First-principles data

4H-silicon carbide, complex of a C interstitial and Si-site vanadium, 4H polytype, charge +1, spin 1, on the quasi-cubic site of Si, about C3v symmetry, nucleus: V with 5 C at 1.75 to 2.24 Å and 3 Si at 2.58 Å, part of the defect and with the most spin by PBEsol on HSE06 geometries (remark: transition-metal guests' couplings missed their lab check; the ground state is unsure; the orbital term is left out, and may be large) -> axial anisotropy (A_∥ − A_iso)/2 of the ⁵¹V hyperfine tensor 4.32 MHz